Q: What does r2SCAN meta-GGA give for Zn₄O₃S in I-42m, No. 121?
A: The nearest neighbours (Zn–O) is 1.98 Å and the nearest neighbours (Zn–S) is 2.27 Å.

Task: estimate the r2SCAN meta-GGA result for MgInGaO₄ in R3m, No. 160.
Answer: static permittivity 9.4